SrCuO2 [P4/mmm], on the lattice of SrAgO2 by SevenNet-l3i5 (machine-learned potential) → elastic constant C44 27.13 GPa, Poisson's ratio (Hill average) 0.208, longitudinal speed of sound in a polycrystal 4.511 km/s, transverse speed of sound in a polycrystal 2.739 km/s, elastic Debye temperature 361.3 K
MnAl2HfO6 [R3] by DFT-r2SCAN (remark: not the ground state) → elastic constant C44 90.15 GPa, largest spin moment on one atom 4.329 μB, Poisson's ratio (Hill average) 0.280, longitudinal speed of sound in a polycrystal 7.079 km/s, transverse speed of sound in a polycrystal 3.915 km/s, elastic Debye temperature 604.9 K
Ti$_2$Ni$_3$Cu$_3$ [R32] by MACE-MPA-0 (machine-learned potential) → elastic constant C44 63.65 GPa, Poisson's ratio (Hill average) 0.369, longitudinal speed of sound in a polycrystal 5.389 km/s, transverse speed of sound in a polycrystal 2.453 km/s, elastic Debye temperature 353.6 K
CoBi$_2$O$_6$ [P$\bar{3}$1m] by DFT-PBEsol (remark: doubtful) → elastic constant C44 87.39 GPa, Poisson's ratio (Hill average) 0.305, longitudinal speed of sound in a polycrystal 4.878 km/s, transverse speed of sound in a polycrystal 2.585 km/s, elastic Debye temperature 374.4 K
Ba$_2$PtIrSb$_2$ [P$\bar{6}$m2] by MACE-MPA-0 (machine-learned potential) → elastic constant C44 18.74 GPa, Poisson's ratio (Hill average) 0.357, longitudinal speed of sound in a polycrystal 3.133 km/s, transverse speed of sound in a polycrystal 1.478 km/s, elastic Debye temperature 158.8 K
Y$_3$AgO [P4/mbm] by PET-OMat-S (machine-learned potential) → elastic constant C44 34.27 GPa, Poisson's ratio (Hill average) 0.308, longitudinal speed of sound in a polycrystal 4.490 km/s, transverse speed of sound in a polycrystal 2.364 km/s, elastic Debye temperature 282.8 K
CsBaP [F-43m] by DFT-PBEsol → elastic constant C44 3.43 GPa, median energy of the optical transitions 3.054 eV, Poisson's ratio (Hill average) 0.371, longitudinal speed of sound in a polycrystal 2.723 km/s, transverse speed of sound in a polycrystal 1.233 km/s, elastic Debye temperature 121.1 K
Co$_2$WGe$_3$ [P$\bar{4}$m2], same cell size and shape as Co$_2$WSi$_3$ by MACE-MPA-0 (machine-learned potential) → elastic constant C44 47.19 GPa, Poisson's ratio (Hill average) 0.398, longitudinal speed of sound in a polycrystal 5.800 km/s, transverse speed of sound in a polycrystal 2.388 km/s, elastic Debye temperature 335.6 K
HgZn$_3$STe$_3$ [R3m] by Stillinger-Weber (force field) → elastic constant C44 20.66 GPa, Poisson's ratio (Hill average) 0.344, longitudinal speed of sound in a polycrystal 3.868 km/s, transverse speed of sound in a polycrystal 1.887 km/s, elastic Debye temperature 210.1 K
In$_4$Al$_2$P$_3$As$_3$ [P3m1], same cell size and shape as In$_4$Ga$_2$P$_3$As$_3$ by PET-OMAD-S (machine-learned potential) → elastic constant C44 25.47 GPa, Poisson's ratio (Hill average) 0.298, longitudinal speed of sound in a polycrystal 4.726 km/s, transverse speed of sound in a polycrystal 2.535 km/s, elastic Debye temperature 288.2 K
TaNb9 [P4/mmm] by GFN1-xTB (tight binding) → elastic constant C44 45.61 GPa, Poisson's ratio (Hill average) 0.334, longitudinal speed of sound in a polycrystal 4.260 km/s, transverse speed of sound in a polycrystal 2.125 km/s, elastic Debye temperature 266.9 K [expt.: Nb0.9Ta0.1 (alloy, Im-3m): Debye temperature 271 K]
MgCdS$_2$ [P4/mmm] by DFT-PBEsol → elastic constant C44 40.84 GPa, Poisson's ratio (Hill average) 0.272, longitudinal speed of sound in a polycrystal 5.642 km/s, transverse speed of sound in a polycrystal 3.156 km/s, elastic Debye temperature 393.8 K
HfZr$_7$C$_4$P [R3m] by MACE-MPA-0 (machine-learned potential) → elastic constant C44 39.39 GPa, Poisson's ratio (Hill average) 0.284, longitudinal speed of sound in a polycrystal 5.328 km/s, transverse speed of sound in a polycrystal 2.926 km/s, elastic Debye temperature 376.5 K
Mo2Ag2CoAl3 [P4mm] by PET-OMat-S (machine-learned potential) → elastic constant C44 66.51 GPa, Poisson's ratio (Hill average) 0.322
LuNdO$_2$ [R$\bar{3}$m] by SevenNet-0 (machine-learned potential) → elastic constant C44 57.20 GPa, Poisson's ratio (Hill average) 0.296, longitudinal speed of sound in a polycrystal 4.278 km/s, transverse speed of sound in a polycrystal 2.301 km/s, elastic Debye temperature 313.7 K
OsNi12Ga3 [P4/mmm] by MACE-MPA-0 (machine-learned potential) → elastic constant C44 115.7 GPa, Poisson's ratio (Hill average) 0.305, longitudinal speed of sound in a polycrystal 5.509 km/s, transverse speed of sound in a polycrystal 2.918 km/s, elastic Debye temperature 429.6 K
Mg$_3$CoO$_6$ [R$\bar{3}$] by PET-OMat-S (machine-learned potential) → elastic constant C44 42.76 GPa, Poisson's ratio (Hill average) 0.359, longitudinal speed of sound in a polycrystal 6.752 km/s, transverse speed of sound in a polycrystal 3.168 km/s, elastic Debye temperature 484.8 K
BeHg$_4$Se$_5$ [I$\bar{4}$] by PET-OMat-S (machine-learned potential) → elastic constant C44 26.24 GPa, Poisson's ratio (Hill average) 0.326, longitudinal speed of sound in a polycrystal 3.114 km/s, transverse speed of sound in a polycrystal 1.582 km/s, elastic Debye temperature 175.0 K
TlSe-type thallium indium disulfide by PET-OMAD-S (machine-learned potential) → elastic constant C44 9.33 GPa, Poisson's ratio (Hill average) 0.305, longitudinal speed of sound in a polycrystal 2.770 km/s, transverse speed of sound in a polycrystal 1.466 km/s, elastic Debye temperature 167.3 K
CoCu$_6$ [R$\bar{3}$m] by MACE-MPA-0 (machine-learned potential) → elastic constant C44 42.30 GPa, Poisson's ratio (Hill average) 0.333, longitudinal speed of sound in a polycrystal 4.813 km/s, transverse speed of sound in a polycrystal 2.408 km/s, elastic Debye temperature 352.7 K
PtCuAsO [P4/nmm] by PET-OMAD-S (machine-learned potential) → elastic constant C44 7.64 GPa, Poisson's ratio (Hill average) 0.386
Y2MnAl4Ge2 [I4/mmm] by SevenNet-0 (machine-learned potential) → elastic constant C44 21.38 GPa, Poisson's ratio (Hill average) 0.365, longitudinal speed of sound in a polycrystal 5.210 km/s, transverse speed of sound in a polycrystal 2.402 km/s, elastic Debye temperature 301.3 K
Rh$_2$Ga$_2$Sn [P$\bar{3}$m1] by DFT-r2SCAN → elastic constant C44 27.32 GPa, Poisson's ratio (Hill average) 0.360, longitudinal speed of sound in a polycrystal 4.696 km/s, transverse speed of sound in a polycrystal 2.197 km/s, elastic Debye temperature 286.9 K
Pd5Li2Sb [I4/mmm] by PET-OMat-S (machine-learned potential) → elastic constant C44 58.67 GPa, Poisson's ratio (Hill average) 0.349, longitudinal speed of sound in a polycrystal 3.916 km/s, transverse speed of sound in a polycrystal 1.888 km/s, elastic Debye temperature 256.4 K
Sn$_2$Pb$_2$SeTe$_3$ [I4/mmm] by PET-OMAD-S (machine-learned potential) → elastic constant C44 8.69 GPa, Poisson's ratio (Hill average) 0.282, longitudinal speed of sound in a polycrystal 3.041 km/s, transverse speed of sound in a polycrystal 1.675 km/s, elastic Debye temperature 176.5 K
Au$_2$CuIn [P4/mmm] by MACE-MPA-0 (machine-learned potential) → elastic constant C44 21.78 GPa, Poisson's ratio (Hill average) 0.423, longitudinal speed of sound in a polycrystal 3.068 km/s, transverse speed of sound in a polycrystal 1.120 km/s, elastic Debye temperature 145.9 K
U$_2$RuC$_2$ [I4/mmm] by DFT-r2SCAN (remark: doubtful) → elastic constant C44 17.30 GPa, Poisson's ratio (Hill average) 0.392, longitudinal speed of sound in a polycrystal 4.199 km/s, transverse speed of sound in a polycrystal 1.771 km/s, elastic Debye temperature 242.2 K
Cd$_6$Cu [R$\bar{3}$] by SevenNet-l3i5 (machine-learned potential) → elastic constant C44 3.25 GPa, Poisson's ratio (Hill average) 0.436, longitudinal speed of sound in a polycrystal 2.572 km/s, transverse speed of sound in a polycrystal 0.868 km/s, elastic Debye temperature 107.1 K
Al$_6$N$_5$As [R3] by SevenNet-l3i5 (machine-learned potential) → elastic constant C44 70.69 GPa, Poisson's ratio (Hill average) 0.290, Vickers hardness (empirical estimate) 11.71 GPa, longitudinal speed of sound in a polycrystal 8.691 km/s, transverse speed of sound in a polycrystal 4.726 km/s, elastic Debye temperature 681.3 K
Re$_3$Ir [Pm$\bar{3}$m], same cell size and shape as Mn$_3$Ir by DFT (LDA) → elastic constant C44 653.7 GPa, Poisson's ratio (Hill average) 0.311, longitudinal speed of sound in a polycrystal 7.848 km/s, transverse speed of sound in a polycrystal 4.108 km/s, elastic Debye temperature 613.0 K
Mg$_2$Cd$_3$S$_3$Se$_2$ [R3m] by PET-OMat-S (machine-learned potential) → elastic constant C44 15.31 GPa, Poisson's ratio (Hill average) 0.343, longitudinal speed of sound in a polycrystal 4.240 km/s, transverse speed of sound in a polycrystal 2.071 km/s, elastic Debye temperature 232.7 K
Mg$_2$NiCu$_3$ [R$\bar{3}$m] by EAM (force field) → elastic constant C44 36.20 GPa, Poisson's ratio (Hill average) 0.346, longitudinal speed of sound in a polycrystal 5.487 km/s, transverse speed of sound in a polycrystal 2.664 km/s, elastic Debye temperature 360.5 K